compound & space group & system & theory & remark & surface energy per unit area [J m-2] \\
\hline
L-Mg₂NF(001) slab & - & d_slab = 10.0 Å & WC & doubtful: it includes the strain energy of another functional's geometry & 0.90 \\
beta-WB(100) slab & Cmcm, orthorhombic & d_slab = 9.5 Å & HSE & doubtful: it includes the strain energy of another functional's geometry & 4.02 \\
Ir₂PdSi₂(100) slab & P4/mbm, tetragonal & d_slab = 17.5 Å & r2SCAN+SOC & - & 2.19 \\
Ag₇Cu(100) slab & Cmmm, orthorhombic & d_slab = 15.5 Å & HSE & doubtful: it includes the strain energy of another functional's geometry & 0.92 \\
Zr₆FeCo₅(010) slab & Cmmm, orthorhombic & d_slab = 6.7 Å & r²SCAN & - & 2.03 \\
Ta₆Mo(101̄1) slab & R3̄, rhombohedral & d_slab = 8.2 Å & PET-OMAD-S (machine-learned potential) & - & 2.90 \\
CaB₂C₂(100) slab & I4/mcm, tetragonal & d_slab = 8.0 Å & DFT-LDA & doubtful: it includes the strain energy of another functional's geometry & 2.69 \\
Ag₄Cu(110) slab & P4/nmm, tetragonal & d_slab = 8.1 Å & EAM (force field) & - & 0.97 \\
YBiSe(100) slab & P4/nmm, tetragonal & d_slab = 4.2 Å & HSE & doubtful: it includes the strain energy of another functional's geometry & 0.22 \\
MoCo₃(100) slab & Pmmn, orthorhombic & d_slab = 8.0 Å & optPBE-vdW & doubtful: it includes the strain energy of another functional's geometry & 2.70 \\
CoPtCu & I4mm & (110) surface, 11.3 Å film & r²SCAN & doubtful: it includes the strain energy of another functional's geometry & 1.99 \\
V₇W₂Mo₂(100) slab & C2/m, monoclinic & d_slab = 16.2 Å & GGA-PBEsol & - & 3.37 \\
CaMgGa3 & I-4m2 & (100) surface, 4.2 Å film & AM05 & doubtful: it includes the strain energy of another functional's geometry & 0.90 \\
InAlAsSb & P3m1 & (11-20) surface, 8.6 Å film & r²SCAN & - & 0.45 \\
Mg4SeTe3 & R3m & (11-20) surface, 11.2 Å film & r²SCAN & - & 0.38 \\
VNbO₄(110) slab & C2/m, monoclinic & d_slab = 3.7 Å & PBEsol+SOC & doubtful: it includes the strain energy of another functional's geometry & 0.71 \\